Simulation summary

Q: What does r2SCAN meta-GGA give for BaIrSn<sub>2</sub>Ge in I4mm?
A: The formation energy is -0.58 eV per atom.

Q: What does r2SCAN meta-GGA give for RaCuSF in P4/nmm?
A: The formation energy is -2.19 eV per atom.